Task: estimate the DFT-LDA result for the Ruddlesden-Popper form of Sr3Zr2O7 ((001) film at -2% biaxial strain, space group Cmc21, the ideal Ruddlesden-Popper cell's axes a ≤ b) (remark: not checked against measurements).
Answer: mean Zr polar displacement along the a axis 0.009 Å, average Zr polar off-centering along b 0.009 Å, mean Zr polar displacement ⟨uc⟩ 0.000 Å and P_ion (formal charges) 4.5 μC/cm²

Q: What does GGA-PBEsol give for perovskite-phase BaZrO3 with Ca occupying 2 of the Ba sites in 8 formula units (orthorhombic Pmm2, single special quasirandom structure, stress-free, pseudocubic axes a ≤ b ≤ c) (remark: not checked against measurements; the perovskite cell's tilts and polarity may come from its cation order; includes local shifts around the defects)?
A: The mean Zr polar displacement along the a axis is 0.000 Å, the average Zr polar off-centering along b is 0.000 Å and the mean Zr polar displacement ⟨uc⟩ is 0.039 Å.